DFT results

Within rev-vdW-DF2, the reaction cyclo[C(CH3)N(CH3)SiN(CH3)]* → SiN(C(CH3)(NCH3))(CH3)* on Ni/Si-terminated NiSi(010) (axes b < a < c) is found to have a d(Si–N) at the transition state for the bond being cleaved of 2.65 angstrom, a magnitude of the TS imaginary frequency with the slab atoms held fixed of 102 1/cm, a net Bader charge of the adsorbate at the transition state of -1.04 e and a ΔZPE‡ (forward) of -0.02 eV.